Calculated properties

Task: estimate the DFT-PBEsol result for Ni incorporated on the Ir sublattice in RuIrSi2 [P4/mmm, no. 123] (1 in 8).
Answer: substitutional energy -0.40 eV